YRhH6 [R-3m], La substituting for Y, 1 in 8; GW (G₀W₀@r²SCAN); calculated widest band gap in the vicinity of the Fermi level 2.623 eV; calculated highest occupied to lowest unoccupied eigenvalue gap 2.623 eV
Nb<sub>5</sub>CrCN<sub>5</sub> [Pm], Ta atom occupying a Nb lattice site (site 2 of 5), 1-in-10 replacement; PBEsol (remark: not the ground state); substitutional energy 0.07 eV
ilmenite MgSnO<sub>3</sub>; HSE06; atomic volume 11.3 Å³ per atom
Ba<sub>5</sub>Sr<sub>2</sub> [R-3m]; BEEF-vdW (remark: doubtful: it includes the strain energy of another functional's geometry); E<sub>f</sub> 0.00 eV per atom